Calculated properties

We ran transition-state theory on rev-vdW-DF2//r²SCAN+rVV10 on the reaction O-[C6H11]* + MoCl5 → O-MoCl4* + [C6H11]Cl at a full inhibitor layer of 3-hexyne (bound by hexyne + H* → C6H11*; 2.7 per nm²) on non-crystalline TiO2 with 4.1 surface OH groups per square nanometer (surface cell area 1.46 nm², p = 10 Pa) (remark: not checked against measurements; an unconfirmed saddle; one patch of a glass that a learned potential made; the separated products may be too high; with estimated vibrations) and found that its log10 of the net rate per site in s⁻¹, ignoring competing reactions (250 °C) is -7.7, its log10 of the net rate per site in s⁻¹, ignoring competing reactions (400 °C) is -6.3 and its log10 of the net rate per site in s⁻¹, ignoring competing reactions (550 °C) is -5.4.
When an O atom (neighbours Zn at 1.96 Å (which has 4 O), In at 2.17 Å (4 O), In at 2.18 Å (6 O), In at 2.22 Å (5 O); 2.86 Å from the defect) at an O vacancy holding one H (charge +1; as H on metal; the missing O was bonded to 2 In and 2 Zn; nearest metals Zn at 1.9 Å, In at 2.1 Å, In at 2.5 Å, Zn at 3.0 Å and Ga at 3.4 Å) in a-InGaZnO (In:Ga:Zn = 1:1:2) is calculated with LAK on r²SCAN geometries (remark: such values missed their lab check; a learned potential made the glass), the quadrupole coupling C_Q of ¹⁷O is 1.67 MHz and the field-gradient asymmetry η is 0.61.